crystal; system; functional; remark; energy of the segregated solute minus that of the solute on a substitutional site in bulk Ru [eV]
manganese at the Σ13 (31-40)[0001] symmetric tilt boundary of hexagonal close-packed Ru; substituting for Ru 0.6 Å from the boundary plane, one solute atom per 0.83 nm²; DFT-r2SCAN; this method missed its lab check; -0.39